Computed values

compound	system	functional	remark	result
cleavage of adsorbed SiC(CH3)(NCH3)2 into a surface-bound N,N'-dimethylacetamidinate ligand and one silicon adatom on Ni(111)	Me-amd: N,N'-dimethylacetamidinate	harmonic transition-state theory on rev-vdW-DF2	this method missed its lab check on barriers; the saddle has no imaginary mode on a rigid slab	log10 k_fwd (s⁻¹) at 200 °C 12.1; log10 k_fwd (s⁻¹) at 300 °C 12.2; log10 k_fwd (s⁻¹) at 400 °C 12.3; base-10 logarithm of the per-site reverse rate constant in s⁻¹ at 300 °C and unit coverages -2.5
dissociation of adsorbed CH3OH into adsorbed CH3O and H on Rh(111) with 1.9 preadsorbed Cp ligands per nm²	supercell area of 1.57 nm²	harmonic transition-state theory on rev-vdW-DF2	this method missed its lab check on clean surfaces' barriers	log10 k_fwd (s⁻¹) at 200 °C 6.5; log10 k_fwd (s⁻¹) at 300 °C 7.4; log10 k_fwd (s⁻¹) at 400 °C 8.0; base-10 logarithm of the per-site reverse rate constant in s⁻¹ at 300 °C and unit coverages 6.9
the reaction CH3I* → CH3* + I* on Si/Ti-terminated C54-TiSi2(131) (axes a < b < c)	-	harmonic transition-state theory on r2SCAN+rVV10//rev-vdW-DF2	the same calculation in rev-vdW-DF2 missed its lab check on barriers	log10 k_fwd (s⁻¹) at 200 °C 7.9; log10 k_fwd (s⁻¹) at 300 °C 8.7; log10 k_fwd (s⁻¹) at 400 °C 9.2; base-10 logarithm of the per-site reverse rate constant in s⁻¹ at 300 °C and unit coverages -5.1; log10 of the reactive sticking probability at 300 °C 0.0
the reaction CF3C(O)CC(CF)O* → CC(O)CC(CF3)O* + F* on Al/Cu-terminated θ-CuAl2(101)	-	harmonic transition-state theory on RPBE//rev-vdW-DF2	-	log10 k_fwd (s⁻¹) at 200 °C 11.4; log10 k_fwd (s⁻¹) at 300 °C 11.8; log10 k_fwd (s⁻¹) at 400 °C 12.0; base-10 logarithm of the per-site reverse rate constant in s⁻¹ at 300 °C and unit coverages -7.7
reaction Ru(CH2CHCHCH2)(PhEt)* → Ru(cyclo[C(CH2CH2)CHCHCHCHCH])(CH2CHCHCH2)* + H* on Ru(10-15) precovered with 1.2 PhEt per nm²	1.69 nm² cell, PhEt: ethylbenzene	harmonic transition-state theory on optB88-vdW//rev-vdW-DF2	the same calculation in rev-vdW-DF2 missed its lab check on clean surfaces' barriers; an adsorbate's ring lies on the surface, and has nearly left its metal; the barrier may be too high, as the path starts above the reactants' lowest state; may be too fast, as any rise to the separated fragments isn't counted	log10 k_fwd (s⁻¹) at 200 °C 1.4; log10 k_fwd (s⁻¹) at 300 °C 3.2; log10 k_fwd (s⁻¹) at 400 °C 4.5
elementary step NH3* ⟶ NH2* + H* on an Ir(111) surface precovered with hexafluoroacetylacetonate at 1.9 nm⁻²	1.61 nm² cell, hfac: hexafluoroacetylacetonate	harmonic transition-state theory on optB88-vdW//rev-vdW-DF2	the same calculation in rev-vdW-DF2 missed its lab check on clean surfaces' barriers	log10 k_fwd (s⁻¹) at 200 °C -1.7; log10 k_fwd (s⁻¹) at 300 °C 0.9; log10 k_fwd (s⁻¹) at 400 °C 2.7
reaction Al(CH3CH(CH2)CH3)(EtCp)* → Al(EtCp)* + CH3CH(CH2)CH3* on Al-terminated Ni2Al3(10-11)	-	harmonic transition-state theory on optB88-vdW//rev-vdW-DF2	the same calculation in rev-vdW-DF2 missed its lab check on barriers; an adsorbate's ring lies on the surface, and has nearly left its metal	log10 k_fwd (s⁻¹) at 200 °C 6.2; log10 k_fwd (s⁻¹) at 300 °C 7.3; log10 k_fwd (s⁻¹) at 400 °C 8.1
HCOOH* → HCO* + OH* on Mo(110) precovered with 5.3 I atoms/nm²	supercell area of 1.12 nm²	harmonic transition-state theory on RPBE//rev-vdW-DF2	the layer rearranges into a higher form than its reference, and a lower one may exist; the reactant is unbound in this method, so this means little	log10 k_fwd (s⁻¹) at 200 °C 10.4; log10 k_fwd (s⁻¹) at 300 °C 10.9; log10 k_fwd (s⁻¹) at 400 °C 11.3
CH3N* → CH2N* + H* on the Sc/Si-terminated ScSi(010) surface (lattice constants c < a < b)	-	harmonic transition-state theory on r2SCAN+rVV10//rev-vdW-DF2	the same calculation in rev-vdW-DF2 missed its lab check on barriers	log10 k_fwd (s⁻¹) at 200 °C 6.7; log10 k_fwd (s⁻¹) at 300 °C 7.8; log10 k_fwd (s⁻¹) at 400 °C 8.6; base-10 logarithm of the per-site reverse rate constant in s⁻¹ at 300 °C and unit coverages 6.0
reaction Si3H8* + F* → SiH3SiH2SiH2* + HF* on Si-terminated tetragonal MoSi2(112) precovered with 14.5 F per nm²	supercell area of 1.24 nm²	harmonic transition-state theory on r2SCAN+rVV10//rev-vdW-DF2	the same calculation in rev-vdW-DF2 missed its lab check on clean surfaces' barriers; the surface itself rearranges; the layer rearranges into a lower form than its reference; the layer has a lower arrangement that the search missed; the barrier may be far too high, as the path may not begin at the reactant's lowest pose; the layer rearranges into a higher form than its reference, and a lower one may exist; may include a further rebuilding of the surface	log10 of the site-normalized forward rate constant in s⁻¹ at unit coverages, 200 °C -26.2; log10 of the site-normalized forward rate constant in s⁻¹ at unit coverages, 300 °C -19.5; log10 of the site-normalized forward rate constant in s⁻¹ at unit coverages, 400 °C -14.8
reaction Ni(dmap)2* → Ni(dmap)* + dmap* on Al-terminated NiAl(100)	dmap: 1-dimethylamino-2-propoxide	harmonic transition-state theory on RPBE//rev-vdW-DF2	a bond is so stretched that an adsorbate may be little more than its pieces	log10 k_fwd (s⁻¹) at 200 °C 11.8; log10 k_fwd (s⁻¹) at 300 °C 12.0; log10 k_fwd (s⁻¹) at 400 °C 12.1
the reaction Al(CH3)2Cl2* → Al(CH3)Cl2* + CH3* on Al-terminated D023-ZrAl3(110)	-	harmonic transition-state theory on RPBE//rev-vdW-DF2	the saddle is mainly another motion than the bond's breaking; further bonds break past the saddle	log10 k_fwd (s⁻¹) at 200 °C 6.2; log10 k_fwd (s⁻¹) at 300 °C 7.3; log10 k_fwd (s⁻¹) at 400 °C 8.1; base-10 logarithm of the per-site reverse rate constant in s⁻¹ at 300 °C and unit coverages 4.8